DFT results

With DFT-PBE, we obtain for Bi substituting for Ge (next to 3 Ge and 1 Si) in Ge3Si2C (space group P3m1) (1 in 12) an electronic density of states near the Fermi level (within about 0.4 eV) of 0.181 states/eV per atom.
Calculations on a neutral hydrogen interstitial in Ta<sub>4</sub>Co<sub>2</sub>N (space group #227) (28-site supercell) with DFT-PBE yield an electronic density of states near the Fermi level (within about 0.4 eV) of 0.879 states/eV per atom, a near-E<sub>F</sub> spin polarization of -10.01 %, a total spin moment per cell of 7.848 μB and a largest local spin magnetic moment μ<sub>spin</sub> of 0.738 μB.
Calculations on Se substituting for P (8-fold site) in WP2 (space group C2/m) (1 in 24) with MS2 yield an electronic density of states near the Fermi level (within about 0.4 eV) of 0.315 states/eV per atom.
With AM05, we obtain for Si<sub>4</sub>Ge<sub>3</sub>C (space group #215) an electronic density of states near the Fermi level (within about 0.4 eV) of 0.099 states/eV per atom.
With PBEsol+D3(BJ), we obtain for a neutral missing carbon atom (site 4 of 4) in ordered Si<sub>2.5</sub>Ge<sub>0.5</sub>C<sub>2</sub> (space group #8) (30-site supercell) an electronic density of states near the Fermi level (within about 0.4 eV) of 0.068 states/eV per atom.
With DFT (LDA), we obtain for Ta5V (space group P2/m) an electronic density of states near the Fermi level (within about 0.4 eV) of 1.365 states/eV per atom.
Calculations on silicon substituting for aluminum in Hf<sub>4</sub>AlN<sub>3</sub> (space group #194) (with 16.7% silicon) with DFT-r2SCAN yield an electronic density of states near the Fermi level (within about 0.4 eV) of 0.247 states/eV per atom.
Calculations on germanium substituting for gallium (site 2 of 3) in Y<sub>2</sub>CuGa<sub>8</sub> (space group #65) (1 in every 24 substituted) with r2SCAN+rVV10 yield an electronic density of states near the Fermi level (within about 0.4 eV) of 0.334 states/eV per atom.
With DFT-PBEsol, we obtain for ThPt<sub>2</sub> (space group #227) an electronic density of states near the Fermi level (within about 0.4 eV) of 0.749 states/eV per atom.
With DFT-PBE, we obtain for TaCo<sub>2</sub> (space group #166) (ε<sub>biaxial</sub> = +1%, strain plane (111)) an electronic density of states near the Fermi level (within about 0.4 eV) of 1.416 states/eV per atom, a near-E<sub>F</sub> spin polarization of -7.25 % and a largest local spin magnetic moment μ<sub>spin</sub> of 0.210 μB.
With PW91+SOC, we obtain for In (space group I4/mmm) an electronic density of states near the Fermi level (within about 0.4 eV) of 0.492 states/eV per atom.
With revTPSS, we obtain for nitrogen substituting for oxygen (next to 2 Ir and 1 Ti) in TiIrO<sub>4</sub> (space group #65) (with 12.5% nitrogen) an electronic density of states near the Fermi level (within about 0.4 eV) of 0.269 states/eV per atom.
With DFT (LDA), we obtain for a neutral missing nitrogen atom in ordered Ta<sub>0.5</sub>Nb<sub>0.5</sub>N (space group #44) (32-site supercell) (remark: doubtful) an electronic density of states near the Fermi level (within about 0.4 eV) of 0.207 states/eV per atom.
Calculations on a neutral missing cobalt atom in Co<sub>2</sub>ZrSi<sub>2</sub> (space group #139) (25-site supercell) with DFT-PBEsol yield an electronic density of states near the Fermi level (within about 0.4 eV) of 0.575 states/eV per atom.
With DFT-PBE, we obtain for Ti<sub>2</sub>CN (space group #25) (remark: doubtful) an electronic density of states near the Fermi level (within about 0.4 eV) of 0.647 states/eV per atom.
With DFT-PBE, we obtain for a neutral nitrogen interstitial in epsilon-FeSi-type NiSi (32-site supercell) an electronic density of states near the Fermi level (within about 0.4 eV) of 0.340 states/eV per atom.
With DFT-PBEsol, we obtain for a neutral Ge vacancy (site 2 of 3) in SnGe (space group P3m1) (24-atom cell) (remark: doubtful) an electronic density of states near the Fermi level (within about 0.4 eV) of 0.323 states/eV per atom.
With DFT-PBE, we obtain for Si<sub>4</sub>C<sub>3</sub>Sn (space group #8) an electronic density of states near the Fermi level (within about 0.4 eV) of 0.164 states/eV per atom.
With DFT-PBE, we obtain for Li substituting for Cu in CuSnO2 (space group P4/nmm) (12.5% Li) an electronic density of states near the Fermi level (within about 0.4 eV) of 0.314 states/eV per atom.
Calculations on CdFeO<sub>2</sub> (space group #98) with PBE+U yield an electronic density of states near the Fermi level (within about 0.4 eV) of 0.105 states/eV per atom, a near-E<sub>F</sub> spin polarization of 60.48 % and a largest local spin magnetic moment μ<sub>spin</sub> of 3.752 μB.
Calculations on HfZrTi<sub>4</sub>N<sub>6</sub> (space group #12) with DFT-r2SCAN yield an electronic density of states near the Fermi level (within about 0.4 eV) of 0.394 states/eV per atom.
Calculations on arsenic substituting for selenium in a sheet of FeSe (with 12.5% arsenic) with DFT (LDA) (remark: doubtful) yield an electronic density of states near the Fermi level (within about 0.4 eV) of 0.848 states/eV per atom.
With DFT-PBEsol, we obtain for a neutral iron-on-ruthenium antisite defect in Ru<sub>2</sub>FeSn (space group #225) (32-site supercell) an electronic density of states near the Fermi level (within about 0.4 eV) of 0.731 states/eV per atom, a near-E<sub>F</sub> spin polarization of 17.52 %, a total spin moment per cell of 33.64 μB and a largest local spin magnetic moment μ<sub>spin</sub> of 3.025 μB.
With DFT-PBEsol, we obtain for aluminum substituting for gallium (6-fold site) in Ru<sub>3</sub>Ga<sub>4</sub> (space group #2) (-0.5% (100) epitaxial strain, dopant fraction 1/20) an electronic density of states near the Fermi level (within about 0.4 eV) of 0.715 states/eV per atom.